With MACE-MPA-0 (machine-learned potential), we obtain for rhombohedral In₃AlO₆ (#155) (ordered R3 structure with 38% unlike-atom pairs) a polycrystalline shear modulus in the Voigt-Reuss-Hill approximation of 73.45 GPa, a Young's modulus (Voigt–Reuss–Hill average) of 192.6 GPa, a highest Γ-point phonon frequency of the simulation cell of 621.0 cm^-1, an energy relative to the R3 ordering with 50% unlike pairs of 1.098 meV atom⁻¹, a Poisson's ratio from the Hill-averaged bulk and shear moduli of 0.311 and a longitudinal acoustic velocity (polycrystalline average) of 6.431 km/s.